First-principles data

| compound | case | method | remark | log10 uptake-rate ratio, Cu(111) over SiOCH, at 150 °C (lower bound) | log10 uptake-rate ratio, Cu(111) over SiOCH, at 250 °C (lower bound) | log10 uptake-rate ratio, Cu(111) over SiOCH, at 350 °C (lower bound) | upper limit of log10 of the uptake rate on Cu(111) over that on SiOCH at 150 °C | upper limit of log10 of the uptake rate on Cu(111) over that on SiOCH at 250 °C | upper limit of log10 of the uptake rate on Cu(111) over that on SiOCH at 350 °C |
|---|---|---|---|---|---|---|---|---|---|
| clean Cu(111) vs. methylated amorphous SiO₂ as a proxy for SiOCH, with Si-CH₃ and OH densities of 2.8 and 1.4 nm⁻² | initial uptake of bis(ethylcyclopentadienyl)ruthenium after the inhibitor aniline (100 Pa; a layer with a one-molecule gap in each cell wherever it stays), at 10 Pa precursor | transition-state theory on optB88-vdW//r²SCAN+rVV10 (no better than guessing on published processes) | r2SCAN+rVV10 missed its lab check on sticking probabilities; first steps on ideal surfaces, not a film's selectivity; one patch of a glass that a learned potential made; the limits are for a further step that takes 1 s or no time; the slab may have a lower form; this approach missed its lab check on selectivity; uptake on Cu(111) is rough; uptake on SiOCH is rough | 9.4 | 9.8 | 7.6 | 18.1 | 13.2 | 10.4 |